Computed values

When a Ni dopant on a C site in 4H-silicon carbide (4H phase, k-type C position, uncharged, defect conc. 1E20/cm3) is calculated with PBEsol (partly with r2SCAN force constants) + T-matrix and Boltzmann transport (remark: the same calculation in r2SCAN missed its lab check; from a small supercell, whose images affect the defect strongly), the mode-averaged phonon-defect scattering rate at 2 THz with only the interatomic force constants (IFCs) perturbed is 3.2 ns⁻¹, the mode-averaged phonon-defect scattering rate at 3 THz with only the interatomic force constants (IFCs) perturbed is 30 ns⁻¹, the mode-averaged phonon-defect scattering rate at 4 THz with only the interatomic force constants (IFCs) perturbed is 220 ns⁻¹, the mode-averaged phonon-defect scattering rate at 6 THz with only the interatomic force constants (IFCs) perturbed is 240 ns⁻¹, the mode-averaged phonon-defect scattering rate at 8 THz with only the interatomic force constants (IFCs) perturbed is 170 ns⁻¹ and the mode-averaged phonon-defect scattering rate at 12 THz with only the interatomic force constants (IFCs) perturbed is 130 ns⁻¹.